| crystal | symmetry | case | method | result |
|---|---|---|---|---|
| In4SbTe3 | I4/mmm, tetragonal | (100)-oriented surface, 12.3 Å film | GGA-PBEsol | WF 4.43 eV |
| CuPd7As2 | I4/mmm, tetragonal | - | r2SCAN meta-GGA | mean density of states in a window of roughly ±0.2 eV centred on EF 0.458 states/eV per atom |
| Al3FeTi2 | P63/mmc, hexagonal | - | GGA-PBEsol | net magnetization 0.00 μB per atom |
| PbSi5Ge6 | P3m1 | Bi substituting for Ge (site 2 of 6), 1 in 18 | GGA-PBEsol | mean density of states in a window of roughly ±0.4 eV centred on EF 0.276 states/eV per atom |
| Bi3Cs3S3TeSe2 | Cm, monoclinic | - | MACE-MPA-0 (machine-learned potential) | E_form -0.75 eV atom⁻¹ |
| Ga3In3PAs5 | R3, rhombohedral | - | r2SCAN meta-GGA | lowest photon energy hν with α ≥ 10 μm⁻¹ 2.033 eV; 589 nm reflectivity 34.81 %; RI at 589 nm 3.796; extinction coefficient k at 589 nm 0.540; RI at 193 nm 1.210; extinction coefficient k at 193 nm 2.517 |
| Sc3AsS2 | C2/m, monoclinic | phosphorus replacing arsenic (P_As), 1 in 5 | HSE06 hybrid DFT | mean density of states in a window of roughly ±0.4 eV centred on EF 0.351 states/eV per atom |
| Ru5Y6Mg | C2/m, monoclinic | silver replacing ruthenium (Ag_Ru) (site 3 of 3), 1 in 10 | GGA-PBEsol | mean density of states in a window of roughly ±0.4 eV centred on EF 0.544 states/eV per atom |
| CuBaSi | P-6m2, hexagonal | (11-20)-oriented surface, 10.3 Å film | GGA-PBEsol | mean density of states in a window of roughly ±0.2 eV centred on EF 0.758 states/eV per atom |
| CsK2Br3 | P-3m1 | neutral Cs-on-K antisite, 24-atom cell | HSE06 hybrid DFT | calculated largest Eg near the Fermi energy 5.396 eV; calculated ε(lowest unoccupied) − ε(highest occupied) 5.396 eV |
| CaFeSbO5 | C2/c | Cd substituting for Fe, 1 in 4 | GGA-PBEsol | calculated ε(lowest unoccupied) − ε(highest occupied) 0.182 eV |
| BiSr4Br5 | C2/m, monoclinic | neutral bromine-site vacancy (V_Br) (site 3 of 3), 30-atom cell | r2SCAN+D4 | net spin magnetisation per cell 1 μ_B; largest local magnetic moment (spin contribution) 0.058 μ_B |
| ordered Si4Sn2.5Ge0.5C | Amm2, orthorhombic | - | r2SCAN meta-GGA | average distance between Sn and its 4 nearest neighbours 2.558 angstrom |
| ordered In0.5Ga0.5P0.75As0.25 | P1, triclinic | - | GW (G0W0 from r2SCAN) | calculated largest Eg near the Fermi energy 1.213 eV; calculated ε(lowest unoccupied) − ε(highest occupied) 1.213 eV |
| Ba2NbO4 | I4/mmm | (001) surface, 6.6 Å film | MACE-MPA-0 (machine-learned potential) | surface energy 0.33 J/m^2 |
| YInI6 | C2 | sheet, 1 layer | DFT-LDA | conduction band minimum below the vacuum level 4.98 eV |